compound; symmetry; system; functional; remark; result
ordered Si₀.₅Sn₀.₅; #51; (001) biaxial strain, ε = +3.6%; GFN1-xTB (tight binding); -; "energy relative to the unstrained structure 16.18 meV/atom; half-trace of the in-plane stress tensor (compression negative) 2.607 GPa"
Zr₅VAu₂; #115; -; DFT (r2SCAN); not the ground state; "a 5.411 angstrom; lattice parameter c 5.482 angstrom; mass density 9.320 g/cm³; average nearest-neighbor distance 2.779 angstrom"
VN₂S₆; #146; (0001) biaxial strain, ε = +2.25%; HISS; -; calculated energy band gap 0.00 eV
Ba₄SiGeS₄Se₄; #6; -; r2SCAN+rVV10; -; average volume per atom 28.6 Å^3/atom
LaRhZnGe₂; #119; -; SCAN+rVV10; -; DOS within ~0.2 eV of E_F 0.507 states/eV per atom
NiAu₃; #123; (001) biaxial strain, ε = -4.5%; rev-vdW-DF2; -; "DOS within ~0.2 eV of E_F 0.625 states/eV per atom; ⟨v_F⟩ 5.131 10⁵ m/s"
Ni₃Sn₄; #12; under +3.6% shear between [010] and [100]; DFT-LDA; -; min. optical phonon freq. at Γ (imag. as negative) 98.86 cm^-1
YLu2F3Br6; C2/m; -; rVV10; -; "Hill shear modulus 16.63 GPa; Hill-averaged Young's modulus 41.44 GPa; Γ-point frequency of the computational cell's topmost phonon branch 508.6 cm^-1; formation energy referenced to the Immm phases of YFBr₂ and LuFBr₂ 0.101 meV/atom; ν (Hill average) 0.246"
Au4AgSn3; Pmm2; -; hybrid DFT (HSE06); -; ΔH_f -0.07 eV/atom
KYSSe; R3m; -; DFT (r2SCAN); -; calculated E_g (direct) 3.211 eV
HfPbO₄; #119; -; DFT-LDA; -; calculated energy band gap 1.36 eV
In₃AlN₃Sb; #156; -; LAK; -; DOS within ~0.2 eV of E_F 0.103 states/eV per atom
Ag2CaSnCl6; R3; on the lattice of Ag2PbSnCl6; DFT (r2SCAN); -; "min. optical phonon freq. at Γ (imag. as negative) 24.60 cm^-1; direction-averaged optical dielectric constant 3.543; n_∞ (orientational average) 1.882; Δn (n_e − n_o) -0.067"
Hf2TaSi6; C222; -; SevenNet-0 (machine-learned potential); -; average volume per atom 15.5 Å^3/atom
Hf2SSe2Te; P3m1; -; DFT-LDA; -; average volume per atom 23.6 Å^3/atom
TiNb₂Mo₃; #35; (100) biaxial strain, ε = +1.2%; DFT (PBEsol); -; average volume per atom 16.3 Å^3/atom
ScW₂B₄; #71; -; PET-OMAD-S (machine-learned potential); -; B_0 260 GPa
ZrSnSe₂Te₂; #156; lattice fixed to that of ZrTiSe₂Te₂; rVV10; -; min. optical phonon freq. at Γ (imag. as negative) 24.53 cm^-1
ordered Mg₀.₅Cd₀.₅O; #166; -; DFT (r2SCAN); -; average volume per atom 11.2 Å^3/atom
Zr₂CuAs₄; #115; -; DFT (PBEsol); -; "elastic stiffness c33 139.7 GPa; elastic stiffness c44 69.59 GPa; ν (Hill average) 0.297; longitudinal wave velocity of the polycrystalline aggregate 5.218 km s⁻¹; transverse wave speed c_T in a polycrystalline solid 2.806 km s⁻¹; Debye temperature Θ_D from the average sound velocity 356.1 K"
Al₇P₂As₃Sb₂; #160; -; HSEsol; -; calculated E_g (direct) 1.306 eV
Ti2TaNbC4; P4mm; -; PBEsol+DMFT; -; calculated energy band gap 0.00 eV
SbNO; #9; (001) biaxial strain, ε = -0.5%; rev-vdW-DF2; -; average volume per atom 19.6 Å^3/atom
BeAg₂SnTe₃Se; #1; -; optB86b-vdW; doubtful: it includes the strain energy of another functional's geometry; formation energy referenced to the I4̄ phases of BeAg₂SnSe₄ and BeAg₂SnTe₄ 5.723 meV/atom
Ag₂Fe₂TeS₃; #5; -; hybrid DFT (HSE06); "not the ground state; doubtful"; calculated energy band gap 0.00 eV
Zr₅Co; #123; -; r2SCAN+rVV10; -; DOS within ~0.2 eV of E_F 1.041 states/eV per atom
Cd₄BeS₅; #119; -; DFT (r2SCAN); -; min. optical phonon freq. at Γ (imag. as negative) 40.00 cm^-1
Mg₂AuSn; #123; -; DFT (r2SCAN); doubtful; DOS within ~0.2 eV of E_F 0.298 states/eV per atom
ordered Hf₀.₅Zr₀.₅Cu; #99; -; MACE-MPA-0 (machine-learned potential); -; "Hill shear modulus 49.21 GPa; Hill-averaged Young's modulus 130.2 GPa; elastic stiffness c11 172.4 GPa; elastic stiffness c12 95.36 GPa; elastic stiffness c13 103.2 GPa; elastic stiffness c33 153.0 GPa"
Hf₃SSe₄Te; #156; +0.5% [112̄0] uniaxial strain; rVV10; -; average volume per atom 26.2 Å^3/atom
Cu2InGa; P4/mmm; -; MACE-MPA-0 (machine-learned potential); without LO-TO splitting; highest-frequency Γ mode without LO–TO splitting 144 cm^-1
MnSi₂; #123; -; WC; -; average volume per atom 12.8 Å^3/atom